Simulation summary

Calculations on the (101) surface plane of ScIn in P4/mmm with r2SCAN yield a work function φ of 3.97 eV.

Calculations on the (001) surface of Zr4TaAl3 in I4/mcm with r2SCAN yield a work function φ of 3.87 eV.

Calculations on the (101̄1) surface plane of ScMn₆Ge₆ in P6/mmm with r2SCAN yield a work function φ of 4.57 eV.

Calculations on the (011̄1) surface plane of HfMnSb₂ in P3̄m1 with PBEsol yield a work function φ of 4.30 eV.

Calculations on the (121) surface plane of Rb₆Au₂Se in Immm with r2SCAN+rVV10 yield a work function φ of 1.89 eV.

With r2SCAN, we obtain for the (112̄0) surface plane of CaPt₂B in P6₂22 a work function φ of 3.85 eV.

Calculations on the (100) surface of Ti2VO4 in Fdd2 with r2SCAN yield a work function φ of 3.61 eV.

Calculations on the (001) surface plane of SrAg₃Sb₂ in C2/m with r2SCAN yield a work function φ of 3.21 eV.